First-principles data

Cu on Ga's site near the interface of amorphous SiO2 on amorphous InGaZnO4, 2.8 Å into the amorphous InGaZnO4 from interface 1
functional: HISS
remark: one site in one model; the glass itself may hold the carrier; involves a charge at which the stack's own anions bond to each other
(+2/+1) charge transition level above the VBM of amorphous InGaZnO₄: 0.62 eV